An In atom (bonded to 6 O; 3.84 Å from the defect) at an O vacancy holding one H (charge +1; as H on metal; the missing O was bonded to 2 In and 1 Zn; nearest metals Zn at 1.8 Å, In at 2.1 Å, In at 2.6 Å, In at 3.7 Å and Zn at 3.8 Å) in non-crystalline In-Zn oxide of metal composition In:Zn = 2:1 was studied in DFT-r2SCAN (remark: not checked against measurements; a learned potential made the glass; includes a lasting rearrangement of the glass; without the cell's charged background, about 0.2 eV higher per unit of positive charge; with the core hole its sign may differ), where its initial-state In 1s binding-energy shift (relative to its element's mean in the defect-free film) equals -0.20 eV and its initial-state In 1s binding-energy shift (relative to the same atom without the defect) equals 0.14 eV. An In atom (bonded to 4 O; to 5 O without the defect; 2.78 Å from the defect) at interstitial H (charge -1; as a hydroxyl; nearest metals Ga at 2.4 Å, In at 2.5 Å, In at 2.8 Å, In at 3.0 Å and In at 3.6 Å) in amorphous multicomponent oxide with In, Ga and Zn cations in a mole ratio of 3:2:1 was studied in DFT-r2SCAN (remark: not checked against measurements; a learned potential made the glass; it may ionize in a larger cell; metals trap two of the electrons, and in HSE06 such forms are almost never as stable as charge +1; without the cell's charged background, about 0.2 eV higher per unit of positive charge; with the core hole its sign may differ), where its initial-state In 1s binding-energy shift (relative to its element's mean in the defect-free film) equals 0.32 eV and its initial-state In 1s binding-energy shift (relative to the same atom without the defect) equals 0.14 eV. An In atom (bonded to 5 O; 3.09 Å from the defect) at an O vacancy holding one H (charge -1; as H on metal; the missing O was bonded to 2 In and 1 Ga; nearest metals In at 1.6 Å, In at 2.1 Å, Ga at 2.4 Å, Zn at 3.6 Å and In at 3.9 Å) in amorphous multicomponent oxide with In, Ga and Zn cations in a mole ratio of 10:1:1 was studied in DFT-r2SCAN (remark: not checked against measurements; a learned potential made the glass; it may ionize in a larger cell; metals trap two of the electrons, and in HSE06 such forms are almost never as stable as charge +1; without the cell's charged background, about 0.2 eV higher per unit of positive charge; with the core hole its sign may differ), where its initial-state In 1s binding-energy shift (relative to its element's mean in the defect-free film) equals 0.47 eV and its initial-state In 1s binding-energy shift (relative to the same atom without the defect) equals 0.02 eV. Within DFT-r2SCAN, an In atom (bonded to 4 O and 1 H; to 4 O without the defect; 2.06 Å from the defect) at interstitial H (charge -1; as H on metal; nearest metals In at 1.8 Å, In at 2.1 Å, Zn at 2.2 Å, Zn at 2.4 Å and Zn at 3.2 Å) in amorphous multicomponent oxide with In, Ga and Zn cations in a mole ratio of 1:1:4 (remark: not checked against measurements; a learned potential made the glass; usually not the lowest form at this charge; without the cell's charged background, about 0.2 eV higher per unit of positive charge; with the core hole its sign may differ) is found to have an initial-state In 1s binding-energy shift (relative to its element's mean in the defect-free film) of 0.27 eV and an initial-state In 1s binding-energy shift (relative to the same atom without the defect) of -0.27 eV. An In atom (bonded to 5 O; 3.84 Å from the defect) (the higher in shift of 2 such) at an O vacancy holding one H (charge +1; as H on metal; the missing O was bonded to 1 In and 2 Ga; nearest metals Ga at 1.6 Å, In at 2.1 Å, Ga at 2.1 Å, In at 3.5 Å and Ga at 3.7 Å) in non-crystalline In-Ga oxide of metal composition In:Ga = 1:1 was studied in DFT-r2SCAN (remark: not checked against measurements; a learned potential made the glass; without the cell's charged background, about 0.2 eV higher per unit of positive charge; with the core hole its sign may differ), where its initial-state In 1s binding-energy shift (relative to its element's mean in the defect-free film) equals -0.02 eV and its initial-state In 1s binding-energy shift (relative to the same atom without the defect) equals -0.01 eV. Within DFT-r2SCAN, an In atom (bonded to 5 O; 3.74 Å from the defect) at interstitial H (charge -1; as a hydroxyl; nearest metals In at 2.5 Å, In at 2.6 Å, In at 2.8 Å, In at 2.9 Å and In at 3.0 Å) in non-crystalline In<sub>2</sub>O<sub>3</sub> (remark: not checked against measurements; a learned potential made the glass; it may ionize in a larger cell; metals trap two of the electrons, and in HSE06 such forms are almost never as stable as charge +1; includes a lasting rearrangement of the glass; without the cell's charged background, about 0.2 eV higher per unit of positive charge; with the core hole its sign may differ) is found to have an initial-state In 1s binding-energy shift (relative to its element's mean in the defect-free film) of -0.01 eV and an initial-state In 1s binding-energy shift (relative to the same atom without the defect) of 0.20 eV. An In atom (bonded to 5 O; 3.28 Å from the defect) at interstitial H (charge +1; as a hydroxyl; nearest metals In at 2.6 Å, In at 2.8 Å, In at 2.9 Å, In at 2.9 Å and In at 3.1 Å) in amorphous In-Zn oxide (In:Zn = 5:1) was studied in DFT-r2SCAN (remark: not checked against measurements; a learned potential made the glass; without the cell's charged background, about 0.2 eV higher per unit of positive charge; with the core hole its sign may differ), where its initial-state In 1s binding-energy shift (relative to its element's mean in the defect-free film) equals 0.16 eV and its initial-state In 1s binding-energy shift (relative to the same atom without the defect) equals 0.03 eV. An In atom (bonded to 5 O; 3.35 Å from the defect) at interstitial H (charge -1; as H on metal; nearest metals Zn at 1.6 Å, Zn at 1.8 Å, Zn at 2.6 Å, Ga at 2.9 Å and Ga at 3.4 Å) in amorphous multicomponent oxide with In, Ga and Zn cations in a mole ratio of 1:3:6 was studied in DFT-r2SCAN (remark: not checked against measurements; a learned potential made the glass; usually not the lowest form at this charge; includes a lasting rearrangement of the glass; without the cell's charged background, about 0.2 eV higher per unit of positive charge; with the core hole its sign may differ), where its initial-state In 1s binding-energy shift (relative to its element's mean in the defect-free film) equals 0.21 eV and its initial-state In 1s binding-energy shift (relative to the same atom without the defect) equals 0.00 eV. An In atom (bonded to 5 O; to 6 O without the defect; 3.64 Å from the defect) at an O vacancy (charge 0; the missing O was bonded to 1 In and 2 Ga; nearest metals Ga at 1.7 Å, In at 1.8 Å, Ga at 2.4 Å, Ga at 3.4 Å and Ga at 3.4 Å) in non-crystalline In-Ga oxide of metal composition In:Ga = 1:2 was studied in DFT-r2SCAN (remark: not checked against measurements; a learned potential made the glass; it may ionize in a larger cell; with the core hole its sign may differ), where its initial-state In 1s binding-energy shift (relative to its element's mean in the defect-free film) equals 0.61 eV and its initial-state In 1s binding-energy shift (relative to the same atom without the defect) equals 0.04 eV. An In atom (bonded to 5 O; to 6 O without the defect; 2.52 Å from the defect) at an O vacancy (charge +2; the missing O was bonded to 4 In; nearest metals In at 2.3 Å, In at 2.5 Å, In at 2.7 Å, In at 2.8 Å and Zn at 3.1 Å) in non-crystalline In-Zn oxide of metal composition In:Zn = 1:1 was studied in DFT-r2SCAN (remark: not checked against measurements; a learned potential made the glass; includes a lasting rearrangement of the glass; without the cell's charged background, about 0.2 eV higher per unit of positive charge; with the core hole its sign may differ), where its initial-state In 1s binding-energy shift (relative to its element's mean in the defect-free film) equals 0.14 eV and its initial-state In 1s binding-energy shift (relative to the same atom without the defect) equals 0.25 eV. Within DFT-r2SCAN, an In atom (bonded to 5 O; 2.56 Å from the defect) at interstitial H (charge +1; as a hydroxyl; nearest metals Zn at 2.4 Å, Zn at 2.5 Å, In at 2.6 Å, In at 2.7 Å and In at 2.7 Å) in non-crystalline In-Zn oxide of metal composition In:Zn = 1:3 (remark: not checked against measurements; a learned potential made the glass; without the cell's charged background, about 0.2 eV higher per unit of positive charge; with the core hole its sign may differ) is found to have an initial-state In 1s binding-energy shift (relative to its element's mean in the defect-free film) of 0.15 eV and an initial-state In 1s binding-energy shift (relative to the same atom without the defect) of 0.28 eV. Within DFT-r2SCAN, an In atom (bonded to 6 O; 2.17 Å from the defect) at an O vacancy (charge +2; the missing O was bonded to 2 In and 2 Ga; nearest metals In at 1.8 Å, Ga at 2.1 Å, In at 2.2 Å, Ga at 2.6 Å and Ga at 3.4 Å) in non-crystalline In-Ga oxide of metal composition In:Ga = 2:1 (remark: not checked against measurements; a learned potential made the glass; includes a lasting rearrangement of the glass; without the cell's charged background, about 0.2 eV higher per unit of positive charge; with the core hole its sign may differ) is found to have an initial-state In 1s binding-energy shift (relative to its element's mean in the defect-free film) of -0.22 eV and an initial-state In 1s binding-energy shift (relative to the same atom without the defect) of 0.18 eV.